Compound  Symmetry  Theory  Result  experimental value
Sc4PS4  I4/m  PBEsol  density of states within about 0.2 eV of the Fermi level 0.258 states/eV per atom; shear modulus (Hill average) 54.94 GPa; Young's modulus (Hill average) 134.6 GPa; elastic constant C11 172.9 GPa; elastic constant C12 27.66 GPa; elastic constant C13 32.02 GPa  -
LaPt2Zn3  P6/mmm  PBEsol  volume 17.7 Å³/atom  -
chalcopyrite ZnGeAs2  -  PBEsol  calculated smallest direct gap 0.156 eV  band gap = 1.15 eV (chalcopyrite, at Γ)
YSbO4  Cmmm  r2SCAN  transverse speed of sound in a polycrystal 3.771 km/s; elastic Debye temperature 529.2 K  -
In3GaP2As2  Amm2  evGW@r²SCAN  calculated band gap 0.87 eV  -
Zn4SeS2Te  Cm  PET-MAD-S 1.6 (machine-learned potential)  volume 22.5 Å³/atom  -
TiBiTe2  P-6m2  PBEsol  bulk modulus 55 GPa  -
Hf2ZrGa3  Cmmm  OFR2  calculated band gap 0.00 eV  -